When the reaction Al* + 3 F* + 2 Hhfac(g) → Al vacancy + AlF(hfac)2(g) + 2 HF(g) at a top Al atom (originally bonded to 4 F and 2 O) on amorphous AlOF (in a rebuilt form of the surface, 1.39 nm² cell) is calculated with r2SCAN+rVV10 (remark: this method missed its lab check on which materials etch; one site of one small amorphous model), the ΔE$_{rxn}$ per atom removed (overall reaction) is 4.52 eV.
When the reaction Ni* + 2 Hacac(g) → Ni vacancy holding 2 H + Ni(acac)2(g) at a top Ni atom (originally bonded to 5 O) on bare NiO(100) (1.38 nm² cell) is calculated with r2SCAN+rVV10 (remark: this method missed its lab check on which materials etch; another spin state is close in energy), the ΔE$_{rxn}$ per atom removed (overall reaction) is -0.03 eV.
We ran r2SCAN+rVV10 on the etch reaction YF3(s) + 2 CH4(g) → YF(CH3)2(g) + 2 HF(g) of bulk crystalline YF$_3$ (Pnma) and found that its ΔE$_{rxn}$ per atom removed (overall reaction) is 10.31 eV.
We ran rev-vdW-DF2//r2SCAN+rVV10 on the reaction Ti* + 4 F* + 2 CH4(g) → Ti vacancy + TiF2(CH3)2(g) + 2 HF(g) at a top Ti atom (originally bonded to 4 O and 2 F) on fluorinated anatase TiO2(101), with 10.3 F per nm² (1.16 nm² cell) (remark: r2SCAN+rVV10 missed its lab check on which materials etch) and found that its ΔE$_{rxn}$ per atom removed (overall reaction) is 7.19 eV.
We ran RPBE//r2SCAN+rVV10 on the etch reaction CoCl2(s) + C2H6(g) → CoCl(C2H5)(g) + HCl(g) of bulk crystalline CoCl$_2$ (R-3m) (remark: only r2SCAN+rVV10 has a lab check's verdict; another spin state is close in energy) and found that its ΔE$_{rxn}$ per atom removed (overall reaction) is 2.64 eV.
We ran r2SCAN+rVV10 on the reaction Mg* + 2 Cl* + 2 NH3(g) → Mg vacancy + MgCl2(NH3)2(g) at a top Mg atom (originally bonded to 5 Cl) on MgCl$_2$(10-14) surface (A = 1.56 nm² per surface cell) (remark: not checked against measurements) and found that its ΔE$_{rxn}$ per atom removed (overall reaction) is 0.94 eV.
When the etch reaction SrF2(s) + 2 Hacac(g) → Sr(acac)2(g) + 2 HF(g) of bulk crystalline SrF$_2$ (Fm-3m) is calculated with ωB97M-V//r2SCAN+rVV10 (remark: only r2SCAN+rVV10 has a lab check's verdict), the ΔE$_{rxn}$ per atom removed (overall reaction) is 3.47 eV.
When the reaction Zr* + 4 F* + 3 Sn(acac)2(g) → Zr vacancy + ZrF(acac)3(g) + 3 SnF(acac)(g) at a top Zr atom (originally bonded to 6 F) on β-ZrF4(-111) (1.80 nm² cell) is calculated with HSE06-D3(BJ)//r2SCAN+rVV10 (remark: r2SCAN+rVV10 missed its lab check on which materials etch), the ΔE$_{rxn}$ per atom removed (overall reaction) is 1.59 eV.
We ran RPBE//r2SCAN+rVV10 on the reaction La* + 3 F* + N2H4(g) → La vacancy + LaF3(N2H4)(g) at a top La atom (originally bonded to 9 F) on LaF$_3$(0001) surface (A = 1.33 nm² per surface cell) (remark: not checked against measurements) and found that its ΔE$_{rxn}$ per atom removed (overall reaction) is 2.30 eV.
We ran RPBE//r2SCAN+rVV10 on the reaction Mg* + 2 F* + DME(g) → Mg vacancy + MgF2(DME)(g) (DME = 1,2-dimethoxyethane) at a top Mg atom (originally bonded to 5 F) on MgF$_2$(110) surface (A = 1.58 nm² per surface cell) (remark: not checked against measurements) and found that its ΔE$_{rxn}$ per atom removed (overall reaction) is 3.18 eV.
We ran rev-vdW-DF2//r2SCAN+rVV10 on the reaction Cu* + HCl(g) + pyridine(g) → CuCl(py)(g) + 0.5 H2(g) (py = pyridine) at the added Cu atom (originally bonded to 3 Cu) on Cu(111) (one adatom) (A = 1.37 nm² per surface cell) (remark: not checked against measurements) and found that its ΔE$_{rxn}$ per atom removed (overall reaction) is -0.84 eV.
When the reaction Zr* + 4 F* + 4 SiBr4(g) → Zr vacancy + ZrBr4(g) + 4 SiFBr3(g) at a top Zr atom (originally bonded to already come out onto the surface, 6.4 Å from its site, and has 6 F) on fluorinated monoclinic ZrO2(-111), with 18.0 F per nm² (in a rebuilt form of the surface, 1.33 nm² cell) is calculated with RPBE//r2SCAN+rVV10 (remark: r2SCAN+rVV10 missed its lab check on which materials etch; the surface has many rebuilt forms, and lower ones may exist; the surface is metastable, as it has a lower form), the ΔE$_{rxn}$ per atom removed (overall reaction) is 0.00 eV.
We ran ωB97M-V//r2SCAN+rVV10 on the reaction Al* + 3 F* + SiBr4(g) → Al vacancy + AlF2Br(g) + SiFBr3(g) at a top Al atom (originally bonded to 5 F) on alpha-AlF$_3$ (01-12), 5-fold coordinated site (A = 1.92 nm² per surface cell) (remark: r2SCAN+rVV10 missed its lab check on which materials etch) and found that its ΔE$_{rxn}$ per atom removed (overall reaction) is 5.14 eV.
We ran rev-vdW-DF2//r2SCAN+rVV10 on the etch reaction InF3(s) + 3 HCOOH(g) → In(HCOO)3(g) + 3 HF(g) of bulk crystalline InF$_3$ (R-3c) (remark: only r2SCAN+rVV10 has a lab check's verdict) and found that its ΔE$_{rxn}$ per atom removed (overall reaction) is 1.65 eV.
When the reaction Ga* + 3 F* + 3 H2(g) → Ga vacancy + GaH3(g) + 3 HF(g) at a top Ga atom (originally bonded to 3 F and 2 O) on fluorinated β-Ga2O3(010), with 11.6 F per nm² (1.37 nm² cell) is calculated with RPBE//r2SCAN+rVV10 (remark: r2SCAN+rVV10 missed its lab check on which materials etch; the surface is metastable, as it has a lower form), the ΔE$_{rxn}$ per atom removed (overall reaction) is 3.86 eV.
We ran rev-vdW-DF2//r2SCAN+rVV10 on the reaction Al* + 3 F* + TMEDA(g) → Al vacancy + AlF3(TMEDA)(g) (TMEDA = tetramethylethylenediamine) at a top Al atom (originally bonded to 3 O and 3 F) on fluorinated α-Al$_2$O$_3$(0001) with 15.3 F/nm² (A = 1.37 nm² per surface cell) (remark: not checked against measurements) and found that its ΔE$_{rxn}$ per atom removed (overall reaction) is 2.01 eV.
When the reaction In* + 3 H(Me2amd)(g) → In vacancy holding 3 H + In(Me2amd)3(g) (Me2amd = N,N'-dimethylacetamidinate) at a top In atom (originally bonded to 5 O) on bare bixbyite In2O3(111) (1.78 nm² cell) is calculated with r2SCAN+rVV10 (remark: this method missed its lab check on which materials etch), the ΔE$_{rxn}$ per atom removed (overall reaction) is -0.04 eV.
When the reaction Zn* + 2 F* + HI(g) → Zn vacancy + ZnFI(g) + HF(g) at a top Zn atom (originally bonded to 5 F) on ZnF2(110) (1.65 nm² cell) is calculated with RPBE//r2SCAN+rVV10 (remark: r2SCAN+rVV10 missed its lab check on which materials etch), the ΔE$_{rxn}$ per atom removed (overall reaction) is 0.93 eV.
When the reaction Hf* + 4 F* + 2 pyridine(g) → HfF4(py)2(g) (py = pyridine) at the added Hf atom (originally bonded to 6 F) on HfF$_4$(100) with one added HfF$_4$ unit (A = 1.52 nm² per surface cell) is calculated with rev-vdW-DF2//r2SCAN+rVV10 (remark: not checked against measurements), the ΔE$_{rxn}$ per atom removed (overall reaction) is -0.62 eV.
We ran HSE06-D3(BJ)//r2SCAN+rVV10 on the reaction Sn* + 4 CH3COOH(g) → Sn vacancy holding 4 H + Sn(CH3COO)4(g) at a top Sn atom (originally bonded to 5 O) on bare rutile SnO2(110) (1.29 nm² cell) (remark: r2SCAN+rVV10 missed its lab check on which materials etch; sensitive to the slab's thickness) and found that its ΔE$_{rxn}$ per atom removed (overall reaction) is -1.72 eV.
We ran rev-vdW-DF2//r2SCAN+rVV10 on the reaction Cu* + 2 Cl* + 2 NH3(g) → Cu vacancy + CuCl2(NH3)2(g) at a top Cu atom (originally bonded to 4 Cl) on CuCl$_2$(001) surface (A = 1.67 nm² per surface cell) (remark: not checked against measurements; a lower magnetic state may exist; its electronic state is in doubt) and found that its ΔE$_{rxn}$ per atom removed (overall reaction) is 0.80 eV.
When the reaction Hf* + 4 F* + 3 CH4(g) → Hf vacancy + HfF(CH3)3(g) + 3 HF(g) at a top Hf atom (originally bonded to 6 F) on amorphous HfF4 (1.39 nm² cell) is calculated with HSE06-D3(BJ)//r2SCAN+rVV10 (remark: r2SCAN+rVV10 missed its lab check on which materials etch; one site of one small amorphous model), the ΔE$_{rxn}$ per atom removed (overall reaction) is 9.58 eV.
We ran RPBE//r2SCAN+rVV10 on the etch reaction LaCl3(s) + CH4(g) → LaCl2(CH3)(g) + HCl(g) of bulk LaCl3 (P63/m) (remark: only r2SCAN+rVV10 has a lab check's verdict) and found that its ΔE$_{rxn}$ per atom removed (overall reaction) is 4.15 eV.
When the etch reaction NiCl2(s) + NH3(g) → NiCl2(NH3)(g) of bulk NiCl2 (R-3m) is calculated with rev-vdW-DF2//r2SCAN+rVV10 (remark: only r2SCAN+rVV10 has a lab check's verdict), the ΔE$_{rxn}$ per atom removed (overall reaction) is 0.99 eV.